Calculated properties

[r2SCAN+D3(BJ)] SnBr2I2 (space group C2/c): directional harmonic mean hole mass ⟨1/m_h*⟩⁻¹ = 2.060 m0
[LAK] AlCu2Rh2Ti3 (space group Pmm2), +0.8% biaxial strain in the (001) plane: DOS within ~0.2 eV of E_F = 0.810 states/eV per atom